Simulation summary

Calculations on Zn2NiSi (P63/mmc) with hybrid DFT (HSE06) yield a theoretical electronic band gap of 0.0 eV. With DD-r2SCANH+SOC, we obtain for Cs$_2$GeP$_2$ (Ibam, #72) a theoretical electronic band gap of 2.4 eV. With hybrid DFT (HSE06), we obtain for the Sr-Rh-Ni-Ga compound SrRhNiGa$_2$ (I-4m2, #119) a theoretical electronic band gap of 0.0 eV. Calculations on Bi2Si2O7 (C2/m) with hybrid DFT (HSE06) yield a theoretical electronic band gap of 3.5 eV. Calculations on rubidium gold chloride (Rb$_2$AuCl) (Cmcm, #63) with CAM-B3LYP yield a theoretical electronic band gap of 3.5 eV. Calculations on Mg$_3$BeTe$_3$S (Cm, #8) with B3LYP yield a theoretical electronic band gap of 3.4 eV. With DFT (PBEsol), we obtain for Rb2LiBi (Cmcm) (+2% biaxial strain in the (001) plane) a theoretical electronic band gap of 0.3 eV. With hybrid DFT (HSE06), we obtain for full-Heusler SnCo$_2$Mn (+1.5% biaxial strain in the (001) plane) a theoretical electronic band gap of 0.0 eV. Calculations on BaMg5P4 (P-3m1) with DD-r2SCANH yield a theoretical electronic band gap of 1.8 eV. Calculations on Li$_2$NaH$_3$I$_2$ClBr$_3$ (P1, #1) with DD-RSH-CAM+SOC yield a theoretical electronic band gap of 6.6 eV. With HSE12s, we obtain for Ge5C (P3m1) a theoretical electronic band gap of 0.0 eV. Calculations on BeCd2Zn5Se8 (R3m) with hybrid DFT (HSE06) yield a theoretical electronic band gap of 1.9 eV. With HISS, we obtain for scheelite-type HfSiO$_4$ (I4$_1$/a, #88) a theoretical electronic band gap of 7.7 eV. Experimentally, HfSiO4 (amorphous) has a band gap of 6.0 eV. Calculations on Ga3AlBi3N (Pmm2) with r2SCAN+rVV10 yield a theoretical electronic band gap of 0.0 eV. With WC, we obtain for L10 NiFe (P4/mmm) (+1.5% uniaxial strain along [100]) a theoretical electronic band gap of 0.0 eV. Calculations on rubidium potassium thallium bromide (Rb$_2$KTlBr$_4$) (P2/m, #10) with hybrid DFT (HSE06) yield a theoretical electronic band gap of 4.7 eV. With hybrid DFT (HSE06), we obtain for AlBN$_2$ (Cm, #8) (at 3 GPa) a theoretical electronic band gap of 4.3 eV. With PBEsol+DMFT, we obtain for Cr$_3$Rb$_3$TeS$_5$ (Cm, #8) a theoretical electronic band gap of 1.5 eV. Calculations on monoclinic BiBaO$_3$ (C2/m, #12) (+2% biaxial strain in the (001) plane) with hybrid DFT (HSE06) yield a theoretical electronic band gap of 0.7 eV. Calculations on sodium lanthanum silver iodide (Na$_2$LaAgI$_6$) (P-3m1, #164) with hybrid DFT (HSE06) yield a theoretical electronic band gap of 3.8 eV. With DFT-LDA, we obtain for inverse Heusler CoFe$_2$Si (+1.5% biaxial strain in the (001) plane) a theoretical electronic band gap of 0.0 eV. With DFT-LDA, we obtain for niobium carbide (Nb$_2$C) (Pnnm, #58) a theoretical electronic band gap of 0.0 eV. In the lab, NbC0.5 (alloy, orthorhombic) shows a band gap of 0 eV (a metal, no gap). Calculations on the Zr-Ta compound ZrTa$_5$ (P2/m, #10) with DFT (PBEsol) yield a theoretical electronic band gap of 0.0 eV. With r2SCAN-L, we obtain for AgAu (P4/nmm) a theoretical electronic band gap of 0.0 eV. With hybrid DFT (HSE06), we obtain for the Pt-Rh-Al compound PtRhAl$_2$ (Fm-3m, #225) a theoretical electronic band gap of 0.0 eV. With HSE06+D3(BJ), we obtain for tin lead sulfide (SnPbS$_4$) (P3m1, #156) (1 + 1 superlattice) a theoretical electronic band gap of 1.2 eV. Calculations on the Ti-Ta-Nb compound TiTaNb (P3m1, #156) with hybrid DFT (HSE06) yield a theoretical electronic band gap of 0.0 eV. Calculations on Ti5Ir4Al (P4/mmm) with DFT (r2SCAN) yield a theoretical electronic band gap of 0.0 eV. Calculations on Ni6SiGa (P4/mmm) with hybrid DFT (HSE06) yield a theoretical electronic band gap of 0.0 eV. With hybrid DFT (HSE06), we obtain for the Sr-Ca-Pt-Zn compound SrCaPt$_2$Zn (Imm2, #44) a theoretical electronic band gap of 0.0 eV. Calculations on InSb-IV (Cmcm, #63) (+2.4% uniaxial strain along [100]) with DFT-LDA yield a theoretical electronic band gap of 0.0 eV. When unstrained InSb (F-43m) is measured, the band gap is 0.17 eV (298 K). Calculations on tungsten titanium vanadium carbide (W$_3$TiV$_2$C$_6$) (P3m1, #156) with optPBE-vdW yield a theoretical electronic band gap of 0.0 eV.